Computed values

At the HSE06 on r²SCAN geometries level, a Ga atom (bonded to 4 O at 1.78 to 1.90 Å) in low-density a-InGaZnO4 (ρ = 5.53 g/cm³) (defect-free, quenched sample 5) (remark: such values missed their lab check; a learned potential made the glass) shows a ⁷¹Ga QCC (C_Q) of 18.9 MHz.